Simulation summary

Compound	System	Theory	Remark	Shortest bond from adsorbate W to surface Co [Å]	Shortest bond from adsorbate W to surface Si [Å]	Shortest bond from adsorbate Cl to surface Si [Å]	Shortest bond from adsorbate Cl to surface Co [Å]	Shortest bond from adsorbate O to surface Si [Å]	Largest change in W-Cl bond length on adsorption [Å]
WOCl$_{4}$ adsorbate on a clean CoSi$_{2}$(111) substrate ending in a Si/Co/Si trilayer	coverage 0.91 per nm², intact	r2SCAN+rVV10	partly dissociated, with a bond stretched by over 18%; at best metastable, as a reacted form is lower in r2SCAN+rVV10	2.72	2.52	2.27	2.34	1.72	0.561